Computed values

| compound | space group | method | result | experiment |
|---|---|---|---|---|
| tetragonal BeIn2Te4 | I-42m, tetragonal | r2SCAN+rVV10 | m*_DOS,e 0.27 mₑ; effective electron mass m_n* in the direction of lowest mass 0.19 mₑ; electron effective mass in the heaviest direction 0.33 mₑ; vertical energy gap from the conduction band edge to the next band up 1.41 eV; density of states effective mass of holes m_dh 0.99 mₑ; hole effective mass in the lightest direction 0.51 mₑ | - |
| Sr3MgGe2O8 | C2/c | r2SCAN | m*_DOS,e 0.41 mₑ; effective electron mass m_n* in the direction of lowest mass 0.41 mₑ; electron effective mass in the heaviest direction 0.43 mₑ; vertical energy gap from the conduction band edge to the next band up 1.10 eV; density of states effective mass of holes m_dh 8.97 mₑ; hole effective mass in the lightest direction 2.83 mₑ | - |
| PbCu2O2 | C2/c | r2SCAN | m*_DOS,e 0.44 mₑ; effective electron mass m_n* in the direction of lowest mass 0.33 mₑ; electron effective mass in the heaviest direction 0.59 mₑ; vertical energy gap from the conduction band edge to the next band up 1.02 eV; density of states effective mass of holes m_dh 8.00 mₑ; hole effective mass in the lightest direction 1.25 mₑ | - |
| rhombohedral MnPtBr6 | R-3, rhombohedral | r2SCAN+U+rVV10 | m*_DOS,e 4.14 mₑ; minimum energy separation to the next conduction band for states near the CBM 0.01 eV; effective electron mass m_n* in the direction of lowest mass 1.92 mₑ; electron effective mass in the heaviest direction 3.31 mₑ; vertical energy gap from the conduction band edge to the next band up 0.12 eV; density of states effective mass of holes m_dh 6.60 mₑ | - |
| cubic Sr2SnSiO6 | Fm-3m, cubic | r2SCAN | m*_DOS,e 0.29 mₑ; effective electron mass m_n* in the direction of lowest mass 0.30 mₑ; electron effective mass in the heaviest direction 0.30 mₑ; vertical energy gap from the conduction band edge to the next band up 3.32 eV; density of states effective mass of holes m_dh 4.80 mₑ; hole effective mass in the lightest direction 1.73 mₑ | - |
| NaCaSb | Pnma | r2SCAN+rVV10 | m*_DOS,e 1.69 mₑ; effective electron mass m_n* in the direction of lowest mass 0.41 mₑ; electron effective mass in the heaviest direction 2.56 mₑ; vertical energy gap from the conduction band edge to the next band up 0.00 eV; density of states effective mass of holes m_dh 0.88 mₑ; hole effective mass in the lightest direction 0.37 mₑ | - |
| monoclinic ThTeO5 | C2/c, monoclinic | r2SCAN | m*_DOS,e 0.52 mₑ; effective electron mass m_n* in the direction of lowest mass 0.41 mₑ; electron effective mass in the heaviest direction 0.76 mₑ; vertical energy gap from the conduction band edge to the next band up 1.80 eV; density of states effective mass of holes m_dh 2.90 mₑ; hole effective mass in the lightest direction 1.81 mₑ | - |
| Bi2Al4O9 | Pbam | r2SCAN | m*_DOS,e 0.64 mₑ; effective electron mass m_n* in the direction of lowest mass 0.46 mₑ; electron effective mass in the heaviest direction 1.19 mₑ; vertical energy gap from the conduction band edge to the next band up 1.13 eV; density of states effective mass of holes m_dh 2.86 mₑ; hole effective mass in the lightest direction 0.93 mₑ | - |
| GaGe2Te | P-3m1 | r2SCAN+D4 | m*_DOS,e 0.57 mₑ; minimum energy separation to the next conduction band for states near the CBM 0.16 eV; effective electron mass m_n* in the direction of lowest mass 0.17 mₑ; electron effective mass in the heaviest direction 0.24 mₑ; vertical energy gap from the conduction band edge to the next band up 0.69 eV; density of states effective mass of holes m_dh 0.40 mₑ | - |
| Pb2La2O7 | Fd-3m | r2SCAN | m*_DOS,e 0.35 mₑ; effective electron mass m_n* in the direction of lowest mass 0.36 mₑ; electron effective mass in the heaviest direction 0.36 mₑ; vertical energy gap from the conduction band edge to the next band up 2.46 eV; density of states effective mass of holes m_dh 4.74 mₑ; hole effective mass in the lightest direction 2.12 mₑ | - |
| AgIn2Te3I | P1 | r2SCAN+rVV10 | m*_DOS,e 0.19 mₑ; effective electron mass m_n* in the direction of lowest mass 0.15 mₑ; electron effective mass in the heaviest direction 0.29 mₑ; vertical energy gap from the conduction band edge to the next band up 0.78 eV; density of states effective mass of holes m_dh 1.28 mₑ; hole effective mass in the lightest direction 0.25 mₑ | - |
| K2Sn2O3 | I213 | r2SCAN+rVV10 | m*_DOS,e 2.46 mₑ; effective electron mass m_n* in the direction of lowest mass 0.91 mₑ; electron effective mass in the heaviest direction 0.91 mₑ; vertical energy gap from the conduction band edge to the next band up 0.21 eV; density of states effective mass of holes m_dh 0.24 mₑ; hole effective mass in the lightest direction 0.25 mₑ | - |
| K2CuSbCl6 | Fm-3m | r2SCAN+rVV10 | m*_DOS,e 0.95 mₑ; effective electron mass m_n* in the direction of lowest mass 0.38 mₑ; electron effective mass in the heaviest direction 0.38 mₑ; vertical energy gap from the conduction band edge to the next band up 2.24 eV; density of states effective mass of holes m_dh 1.10 mₑ; hole effective mass in the lightest direction 0.42 mₑ | - |
| orthorhombic InSnSeCl | Cmcm, orthorhombic | r2SCAN | m*_DOS,e 0.81 mₑ; effective electron mass m_n* in the direction of lowest mass 0.33 mₑ; electron effective mass in the heaviest direction 0.39 mₑ; vertical energy gap from the conduction band edge to the next band up 0.20 eV; density of states effective mass of holes m_dh 0.32 mₑ; hole effective mass in the lightest direction 0.11 mₑ | - |
| orthorhombic ZnBe2I4Br2 | Ibam, orthorhombic | r2SCAN+rVV10 | m*_DOS,e 1.29 mₑ; effective electron mass m_n* in the direction of lowest mass 1.16 mₑ; electron effective mass in the heaviest direction 1.67 mₑ; vertical energy gap from the conduction band edge to the next band up 0.61 eV; density of states effective mass of holes m_dh 9.70 mₑ; hole effective mass in the lightest direction 1.07 mₑ | - |
| orthorhombic NaCN | Imm2, orthorhombic | r2SCAN+rVV10 | m*_DOS,e 2.18 mₑ; effective electron mass m_n* in the direction of lowest mass 0.74 mₑ; electron effective mass in the heaviest direction 3.27 mₑ; vertical energy gap from the conduction band edge to the next band up 0.79 eV; density of states effective mass of holes m_dh 15.55 mₑ; hole effective mass in the lightest direction 1.74 mₑ | - |
| NbS2Br2 | P-1 | r2SCAN+rVV10 | m*_DOS,e 2.95 mₑ; effective electron mass m_n* in the direction of lowest mass 0.71 mₑ; electron effective mass in the heaviest direction 14.29 mₑ; vertical energy gap from the conduction band edge to the next band up 0.63 eV; density of states effective mass of holes m_dh 5.02 mₑ; hole effective mass in the lightest direction 1.34 mₑ | - |
| monoclinic In3I2Cl | C2/m, monoclinic | r2SCAN+rVV10 | m*_DOS,e 0.30 mₑ; effective electron mass m_n* in the direction of lowest mass 0.17 mₑ; electron effective mass in the heaviest direction 0.59 mₑ; vertical energy gap from the conduction band edge to the next band up 0.34 eV; density of states effective mass of holes m_dh 0.44 mₑ; hole effective mass in the lightest direction 0.19 mₑ | - |
| ZrCuSiAs-type LaZnAsO | - | r2SCAN+rVV10 | m*_DOS,e 0.33 mₑ; effective electron mass m_n* in the direction of lowest mass 0.18 mₑ; electron effective mass in the heaviest direction 1.15 mₑ; vertical energy gap from the conduction band edge to the next band up 0.76 eV; density of states effective mass of holes m_dh 1.50 mₑ; hole effective mass in the lightest direction 0.31 mₑ | - |
| trigonal HgNbO3 | P-3, trigonal | r2SCAN+rVV10 | m*_DOS,e 4.39 mₑ; effective electron mass m_n* in the direction of lowest mass 0.51 mₑ; electron effective mass in the heaviest direction 2.09 mₑ; vertical energy gap from the conduction band edge to the next band up 1.05 eV; density of states effective mass of holes m_dh 1.92 mₑ; hole effective mass in the lightest direction 0.42 mₑ | - |
| orthorhombic InTeCl | Pnnm, orthorhombic | r2SCAN+rVV10 | m*_DOS,e 0.27 mₑ; effective electron mass m_n* in the direction of lowest mass 0.18 mₑ; electron effective mass in the heaviest direction 0.39 mₑ; vertical energy gap from the conduction band edge to the next band up 0.52 eV; density of states effective mass of holes m_dh 2.02 mₑ; hole effective mass in the lightest direction 0.70 mₑ | - |
| monoclinic SiTeSe | Cc, monoclinic | r2SCAN+rVV10 | m*_DOS,e 1.15 mₑ; effective electron mass m_n* in the direction of lowest mass 0.48 mₑ; electron effective mass in the heaviest direction 0.89 mₑ; vertical energy gap from the conduction band edge to the next band up 0.12 eV; density of states effective mass of holes m_dh 1.08 mₑ; hole effective mass in the lightest direction 0.49 mₑ | - |
| NaCl-type BaO | - | r2SCAN | m*_DOS,e 1.185 mₑ; effective electron mass m_n* in the direction of lowest mass 0.508 mₑ; electron effective mass in the heaviest direction 0.508 mₑ; vertical energy gap from the conduction band edge to the next band up 4.28 eV; density of states effective mass of holes m_dh 3.759 mₑ; hole effective mass in the lightest direction 1.035 mₑ | BaO (phase not stated): electron mass = 0.59 m_e (600 K, Hall mobility) |
| CaCu2SiSe4 | I222 | r2SCAN | m*_DOS,e 0.393 mₑ; effective electron mass m_n* in the direction of lowest mass 0.314 mₑ; electron effective mass in the heaviest direction 0.522 mₑ; vertical energy gap from the conduction band edge to the next band up 1.46 eV; density of states effective mass of holes m_dh 0.36 mₑ; hole effective mass in the lightest direction 0.253 mₑ | - |
| tetragonal Hg2GeSe4 | I-4, tetragonal | r2SCAN+rVV10 | m*_DOS,e 0.10 mₑ; effective electron mass m_n* in the direction of lowest mass 0.10 mₑ; electron effective mass in the heaviest direction 0.12 mₑ; vertical energy gap from the conduction band edge to the next band up 1.61 eV; density of states effective mass of holes m_dh 1.61 mₑ; hole effective mass in the lightest direction 0.67 mₑ | - |
| tetragonal Ba2MnZnSb2F2 | P-4m2, tetragonal | r2SCAN | m*_DOS,e 0.48 mₑ; effective electron mass m_n* in the direction of lowest mass 0.23 mₑ; electron effective mass in the heaviest direction 2.86 mₑ; vertical energy gap from the conduction band edge to the next band up 0.24 eV; density of states effective mass of holes m_dh 8.14 mₑ; hole effective mass in the lightest direction 0.63 mₑ | - |
| rhombohedral SrBeO2 | R-3c, rhombohedral | r2SCAN | m*_DOS,e 0.47 mₑ; effective electron mass m_n* in the direction of lowest mass 0.33 mₑ; electron effective mass in the heaviest direction 0.57 mₑ; vertical energy gap from the conduction band edge to the next band up 1.66 eV; density of states effective mass of holes m_dh 6.65 mₑ; hole effective mass in the lightest direction 4.09 mₑ | - |
| Ga4P3HS | Pmn21 | r2SCAN+D4 | m*_DOS,e 1.17 mₑ; minimum energy separation to the next conduction band for states near the CBM 0.00 eV; effective electron mass m_n* in the direction of lowest mass 0.34 mₑ; electron effective mass in the heaviest direction 6.34 mₑ; vertical energy gap from the conduction band edge to the next band up 0.16 eV; density of states effective mass of holes m_dh 0.70 mₑ | - |
| hexagonal NaNbSe2 | P6_3/mmc, hexagonal | r2SCAN | m*_DOS,e 2.01 mₑ; effective electron mass m_n* in the direction of lowest mass 0.42 mₑ; electron effective mass in the heaviest direction 0.76 mₑ; vertical energy gap from the conduction band edge to the next band up 0.80 eV; density of states effective mass of holes m_dh 0.78 mₑ; hole effective mass in the lightest direction 0.55 mₑ | - |
| rhombohedral K3TlF4 | R3m, rhombohedral | r2SCAN | m*_DOS,e 2.01 mₑ; effective electron mass m_n* in the direction of lowest mass 0.74 mₑ; electron effective mass in the heaviest direction 0.79 mₑ; vertical energy gap from the conduction band edge to the next band up 1.54 eV; density of states effective mass of holes m_dh 0.64 mₑ; hole effective mass in the lightest direction 0.66 mₑ | - |
| monoclinic AsTeI | C2/m, monoclinic | r2SCAN+rVV10 | m*_DOS,e 0.47 mₑ; effective electron mass m_n* in the direction of lowest mass 0.16 mₑ; electron effective mass in the heaviest direction 1.49 mₑ; vertical energy gap from the conduction band edge to the next band up 1.10 eV; density of states effective mass of holes m_dh 1.20 mₑ; hole effective mass in the lightest direction 0.72 mₑ | - |
| orthorhombic RbFeS2 | Immm, orthorhombic | r2SCAN+rVV10 | m*_DOS,e 9.08 mₑ; effective electron mass m_n* in the direction of lowest mass 2.85 mₑ; electron effective mass in the heaviest direction 48.12 mₑ; vertical energy gap from the conduction band edge to the next band up 0.13 eV; density of states effective mass of holes m_dh 2.64 mₑ; hole effective mass in the lightest direction 0.69 mₑ | - |